Calculated properties

rev-vdW-DF2 predicts that the reaction Ru(CH3NC(CH3)NCH2)(Me-amd)* → Ru(Me-amd)* + CH3NC(CH3)NCH2* on Ru(10-11) (Me-amd: N,N'-dimethylacetamidinate) (remark: the barrier may be too low, as DFT didn't follow the whole path) has a Ru–N distance in the transition state, breaking bond of 3.27 Å, an imaginary frequency of the transition state (magnitude, rigid slab) of 65 1/cm, a net Bader charge of the adsorbate at the transition state of -1.00 e and a zero-point vibrational energy correction to the forward reaction barrier of -0.04 eV.